Computed values

monoclinic Cu2S3Sn, +1% uniaxial strain along [001] | GGA-PBEsol (remark: without LO-TO splitting) | maximum zone-center phonon frequency (no LO-TO splitting): 345 cm-1
Ge2Sc in Cmcm, no. 63, +3.6% uniaxial strain along [001], other dimensions held | r²SCAN (remark: without LO-TO splitting) | maximum zone-center phonon frequency (no LO-TO splitting): 252 cm-1
AuLaO2 in R-3m, no. 166, +0.5% biaxial strain in the (0001) plane | N12 (remark: without LO-TO splitting) | maximum zone-center phonon frequency (no LO-TO splitting): 624 cm-1
MgO8P2Sn in C2/m, no. 12, -0.5% biaxial strain in the (100) plane | GGA-PBEsol (remark: without LO-TO splitting) | maximum zone-center phonon frequency (no LO-TO splitting): 1220 cm-1